crystal & space group & case & method & remark & result \\
\hline
hafnium silicate (HfSiO₄) & I4₁/amd & aluminum-hydrogen pair (Al_Si–Hᵢ), charge -1, spin 1/2, about C1 symmetry, nucleus: Al with 4 O at 1.73 to 1.75 Å and 1 H at 1.93 Å, part of the defect, 1.93 Å from the atom with the most spin & HSE & this charge is never the stable one; the isotropic part lacks core polarization & isotropic ²⁷Al hyperfine coupling a -25.8 MHz; axial ²⁷Al hyperfine coupling b (A∥ = a + 2b) 2.39 MHz \\
single H trapped at an O vacancy in amorphous In–Si–O with an In:Si cation ratio of 14:1 & - & averaged across sites & r2SCAN + transition-state theory & a learned potential made the glass; not checked against measurements; in r2SCAN it would probably ionise first at some sites & log10 of the lowest-barrier hop's rate per second (charge +1, from H on metal to a hydroxyl, at 100 °C) 0.2; log10 of the lowest-barrier hop's rate per second (charge +1, from H on metal to a hydroxyl, at 250 °C) 3.8; log10 of the lowest-barrier hop's rate per second (charge +1, from H on metal to a hydroxyl, at 400 °C) 5.9 \\